Computed values

otherwise hydrogen-terminated Si(110) surface, band of the Si-H stretch of SiH bonded to three Si (2 modes per cell) at the reacting site after the step SiH2Cl2(g) → SiH2Cl* + Cl* (at two bonded surface atoms (bare Ge and bare Ge)), 1.3 nm² cell by r2SCAN+rVV10 (remark: the product may have lower forms) → harmonic wavenumber (intensity-weighted mean) 2181 cm-1, anharmonic wavenumber (Morse estimate) 2104 cm-1, harmonic wavenumber with D in place of H 1569 cm-1
corundum (Al2O3), C_{Al}–O_{i}, charge +2, C1 symmetry, local vibrational mode: the highest of 5 by PBEsol at r2SCAN's lattice (remark: its lab check passed, but had no case like this) → harmonic wavenumber 1142 cm-1
wurtzite GaN (P63mc), B on Ga's site next to F on N's site, charge +2, Cs symmetry, local vibrational mode: the 3rd highest of 9, mostly of atoms other than the defect's B and F by PBEsol at r2SCAN's lattice → harmonic wavenumber 793 cm-1
α-quartz SiO2, C_{Si}–Cu_{i}, charge +2, C1 symmetry, local vibrational mode: the highest of 2 by DFT-r2SCAN (remark: its lab check passed, but had no case like this) → harmonic wavenumber 1538 cm-1, harmonic wavenumber (¹³C in place of ¹²C at the defect's C) 1499 cm-1, harmonic wavenumber (¹⁸O in place of ¹⁶O at an O 1.27 Å from the defect's C) 1521 cm-1
otherwise hydrogen-terminated Ge(110) surface, gain peak (mostly the antisymmetric deformation of CH3 bonded to Si) in the infrared difference spectrum (after less before, reacting groups only, field normal to the surface, 20 cm-1 line width) of the step SiH3CH3(g) → SiH2CH3* + H* (at two bonded surface atoms (bare Ge and bare Ge)), 1.4 nm² cell by r2SCAN+rVV10 (remark: the product may have lower forms) → harmonic wavenumber 1439 cm-1
β-Si3N4(0001) with 6.0 NH2 and 6.0 NH per nm², gain peak (mostly the N-H stretch of hydrogen-bonded NH bonded to two Si; the lower in wavenumber of 2 such) in the infrared difference spectrum (after less before, reacting groups only, field normal to the surface, 20 cm-1 line width) of the step N-H* + SiMe3Cl → N-SiMe2Cl* + CH4, 1.5 nm² cell by r2SCAN+rVV10 (remark: such values missed their lab check in r2SCAN+rVV10; the product may have lower forms) → harmonic wavenumber 3161 cm-1
4H-SiC, P_{Si}–H_{i}, 4H polytype, charge 0, Cs symmetry, local vibrational mode: the highest of 5 by DFT-r2SCAN → harmonic wavenumber 1588 cm-1, harmonic wavenumber (D in place of the defect's H) 1154 cm-1
zinc-blende SiGe (F-43m), interstitial H next to interstitial O, an ordered alloy, charge -1, Cs symmetry, local vibrational mode: the 2nd highest of 8, shared by the defect's O and H by DFT-r2SCAN → harmonic wavenumber 939 cm-1, harmonic wavenumber (64-site cell, one k-point) 948 cm-1, harmonic wavenumber (¹⁸O in place of ¹⁶O at the defect's O) 929 cm-1, harmonic wavenumber (³⁰Si in place of ²⁸Si at a Si 1.60 Å from the defect's H) 938 cm-1
monoclinic HfO2 (P21/c), Si on Hf's site next to interstitial N, charge +1, C1 symmetry, local vibrational mode: the 4th highest of 4, mainly a stretch of O-Si by DFT-r2SCAN (remark: its lab check passed, but had no case like this) → harmonic wavenumber 874 cm-1, harmonic wavenumber (³⁰Si in place of ²⁸Si at the defect's Si) 866 cm-1, harmonic wavenumber (¹⁸O in place of ¹⁶O at an O 1.65 Å from the defect's Si) 850 cm-1
wurtzite AlN, Si_{Al}–V_{Al}, charge -1, C1 symmetry, local vibrational mode: the only one, mainly a stretch of N-Si by HSE06 at r2SCAN's lattice → harmonic wavenumber 982 cm-1
H-terminated diamond(111) (one H per surface C atom), loss peak (mostly the C-H stretch of CH bonded to three C) in the infrared difference spectrum (after less before, reacting groups only, field normal to the surface, 20 cm-1 line width) of the step C-H* + HfCl4 → C-HfCl3* + HCl, 0.9 nm² cell by r2SCAN+rVV10 (remark: the product may have lower forms) → harmonic wavenumber 2920 cm-1
gaseous MoOI2⁺, doublet, cation of: diiodooxomolybdenum by ωB97X-D3(BJ) → harmonic wavenumber (mode 1 of 6 in ascending order) 54 cm-1, harmonic wavenumber (mode 2 of 6 in ascending order) 139 cm-1, harmonic wavenumber (mode 3 of 6 in ascending order) 209 cm-1, harmonic wavenumber (mode 4 of 6 in ascending order) 269 cm-1, harmonic wavenumber (mode 5 of 6 in ascending order) 350 cm-1, harmonic wavenumber (mode 6 of 6 in ascending order) 1148 cm-1